Rh2Ir3Cu (space group C2/c); r2SCAN meta-GGA; mean atoms-in-molecules (AIM) charge on Rh 0.03 e; mean atoms-in-molecules (AIM) charge on Ir -0.12 e; mean atoms-in-molecules (AIM) charge on Cu 0.30 e
La2NiIrGe4 (space group Amm2); r2SCAN meta-GGA; spectral extent of optical hyperbolicity 0.00 eV; ⟨ε_2^inter⟩ (800–2500 nm) 27
Co2PtSi2 (space group P4/mbm); r2SCAN meta-GGA (remark: metallic, and in good metals electrons carry most of the heat); Pugh's ratio B/G 2.62; longitudinal sound velocity v_L 5.82 km/s; transverse speed of sound 2.93 km/s; mean sound speed 3.29 km/s; Debye temperature 432 K; minimum lattice thermal conductivity 1.3 W/m·K
Y2Rh3Pt (space group R-3m); r2SCAN meta-GGA; electronic DOS at the Fermi energy 0.65 per eV per atom
LaNi2Ga (space group Pmma); r2SCAN meta-GGA; minimum Ni–Ga interatomic distance 2.41 Å; minimum La–Ni interatomic distance 2.82 Å
La3Al2Ge2 (space group C2/m); r2SCAN meta-GGA; electronic DOS at the Fermi energy 0.51 per eV per atom
CsHgNiCl6 (space group C2); HSE06 hybrid DFT; calculated E_g 0.77 eV
La2Al2Ge (space group Cmcm); r2SCAN meta-GGA; lanthanum 5d occupation number per atom 2.2; normalized first moment of the occupied La 5d projected density of states about E_F -1.65 eV; lanthanum 4f occupation number per atom 0.1; normalized first moment of the occupied La 4f projected density of states about E_F -1.47 eV; aluminum 3p occupation number per atom 2.2; normalized first moment of the occupied Al 3p projected density of states about E_F -2.31 eV
Y2MnPt9 (space group P4/mmm); r2SCAN meta-GGA; electronic DOS at the Fermi energy 0.78 per eV per atom
BaMg6Sn4 (space group P-6m2); r2SCAN meta-GGA; electronic DOS at the Fermi energy 0.23 per eV per atom
Na3PaF8 (space group I4/mmm); r2SCAN meta-GGA; m_e* (DOS) 50 m0; conduction band effective density of states N_c at 300 K 8.8e+21 cm^-3; ΔE to next CB 0.00 eV; hole effective mass m_h* 3.9 m0; m_dh* 5.1 m0; effective density of states in the valence band at 300 K 2.9e+20 cm^-3
Na3PbF7 (space group Cm); r2SCAN meta-GGA; energy above hull (E_hull) 3 meV per atom; atomization energy per atom 3.75 eV/atom; density 4.40 g/cm³; SOC-corrected formation energy -2.616 eV/atom
Na2CdSiO4 (space group I-4); r2SCAN meta-GGA; m_e* (DOS) 0.44 m0; conduction band effective density of states N_c at 300 K 7.3e+18 cm^-3; ΔE to next CB 4.31 eV; hole effective mass m_h* 4.6 m0; m_dh* 7.7 m0; effective density of states in the valence band at 300 K 5.4e+20 cm^-3
Cs2SnS4 (space group C2/m); HSE06 hybrid DFT; calculated E_g (direct) 3.11 eV; calculated E_g (with SOC) 2.97 eV; calculated SOC-corrected minimum direct gap 3.11 eV
Ba2Pt4Zn3Ga (space group P-4m2); r2SCAN meta-GGA; cell volume per atom 20.7 Å3/atom
Li2SiO3 (space group Cmc21); r2SCAN meta-GGA; mean atoms-in-molecules (AIM) charge on Li 0.90 e; mean atoms-in-molecules (AIM) charge on Si 3.31 e; mean atoms-in-molecules (AIM) charge on O -1.70 e
NaCe4N5 (space group C2/m); r2SCAN meta-GGA; mean atoms-in-molecules (AIM) charge on Na 0.82 e; mean atoms-in-molecules (AIM) charge on Ce 1.91 e; mean atoms-in-molecules (AIM) charge on N -1.69 e
YCo2RhB2 (space group Cmmm); r2SCAN meta-GGA; V_zz at the Y nucleus 13.0 ×10²¹ V/m²; η_Q(Y) 0.06; V_zz at the Co nucleus -4.28 ×10²¹ V/m²; η_Q(Co) 0.86; magnitude of C_Q(Co) 43.4 MHz; highest NQR transition frequency for Co 8.58 MHz
La2EuPt3Pb3 (space group Amm2); r2SCAN meta-GGA; lead 6p occupation number per atom 2.6; normalized first moment of the occupied Pb 6p projected density of states about E_F -2.67 eV
Sr4Au3In (space group Pmm2); r2SCAN meta-GGA; calculated E_g 0.00 eV
LaSc2Co (space group P4/mmm); r2SCAN meta-GGA; cell volume per atom 23.1 Å3/atom
CsEuMnO3 (space group Cmcm), recoil-free γ-ray resonance absorption by europium-151; r2SCAN meta-GGA; Eu isomer shift relative to EuF3 -1.8 mm/s
Ti2AuSn (space group P4/mmm); r2SCAN meta-GGA; minimum Au–Sn interatomic distance 2.91 Å; closest Ti–Ti contact distance 2.91 Å
C2H8N8O6Sr (space group C2/c); r2SCAN+rVV10; band gap pressure coefficient -1.1 meV/GPa; calculated change in band gap per unit volumetric strain 0.04 eV; calculated direct band gap deformation potential ∂E_g,dir/∂ln V 0.34 eV; K 33.2 GPa
LiScIn2Br6 (space group P21/c); r2SCAN+rVV10; formation energy -1.42 eV/atom
LaNi2Si (space group Cmcm); r2SCAN meta-GGA; electronic DOS at the Fermi energy 0.67 per eV per atom
Ti9In2Ga (space group P4/mmm); r2SCAN meta-GGA; volume magnetization μ_0M 0.72 T; spin polarization of the density of states at the Fermi level 19 %
full-Heusler Ba2AuSb; r2SCAN+rVV10; minimum Ba–Au interatomic distance 3.55 Å; minimum Ba–Sb interatomic distance 3.55 Å
K2Pa2PuSe6 (space group C2/m); r2SCAN+rVV10; minimum Pa–Se interatomic distance 2.89 Å; minimum Pu–Se interatomic distance 2.97 Å; minimum K–Se interatomic distance 3.29 Å
Ag2HgSnSe2S2 (space group C2); r2SCAN+rVV10; average Bader volume of Ag 22.6 Å³; average Bader volume of Hg 25.9 Å³; average Bader volume of Sn 20.2 Å³; average Bader volume of Se 30.7 Å³; average Bader volume of S 26.6 Å³
MgMnV4O12 (space group C2); r2SCAN+U; average Bader volume of Mg 5.2 Å³; average Bader volume of Mn 9.9 Å³; average Bader volume of V 7.5 Å³; average Bader volume of O 16.4 Å³
C14H16CdN10O8 (space group P-1); r2SCAN+rVV10; minimum Cd–O interatomic distance 2.30 Å